ωB97M-V/SMD//B3LYP-D4 gives the second transition state in the aqueous cleavage of the Ga-N bond of GaCl2(H2O)-NHGa(OH)2(H2O) (a cluster model of GaN) by H2O2 (keeping its O-O bond) (3 further explicit waters, etchant at 1 mol/L, a path on which the metal first binds the new group; at this point: Ga-N breaks) a WBI(Ga–N_leaving) of 0.19, an IAO partial charge of the central Ga of 1.00 e and an IAO charge on the leaving N of -0.97 e.